DFT results

La<sub>4</sub>NiPt (P2<sub>1</sub>/m, No. 11); r2SCAN; net moment: 0.00 μB per atom
Mg<sub>14</sub>FeZn (Amm2, No. 38); r2SCAN; mean Bader charge (Fe): -3.48 e; mean Bader charge (Zn): -2.57 e
CaIn<sub>2</sub>P<sub>2</sub> (P6<sub>3</sub>/mmc, No. 194); HSE06 with spin–orbit coupling; undoped Seebeck coefficient with scattering by density of states (600 K): 518 μV/K; undoped Seebeck coefficient with scattering by density of states (900 K): 431 μV/K
MgSiAs<sub>2</sub>(001) (I-42d)/Ge(100) (Fd-3m) heterojunction, fit 2; r²SCAN+rVV10 with HSE06 band edges (remark: this method missed its lab check); conduction offset (film less substrate): 0.00 eV
wurtzite zinc(II) oxide, Ga<sub>Zn</sub> defect, in the growth limit that most favours this defect; r²SCAN with HSE06 band edges (remark: further charges may be stable); formation energy with Fermi level at valence band top (charge 0): -0.08 eV
Sr2Ir2Zn (Immm); r2SCAN; field gradient Vzz (Ir): -18.7 ×10²¹ V/m²; field gradient's asymmetry (Ir): 0.77
LaRhIr<sub>2</sub>Al<sub>4</sub> (R-3m, No. 166), Mössbauer signal from 193Ir nuclei; r2SCAN; quadrupole splitting (Ir): -0.18 mm/s; field gradient Vzz (Ir): -1.18 ×10²¹ V/m²; field gradient's asymmetry (Ir): 0.00
cobalt triantimonide skutterudite, absolute temperature 600 K; r2SCAN; four phonon percent of heat carrying phonons scattering: 6; tunnelling percent of conductivity: 3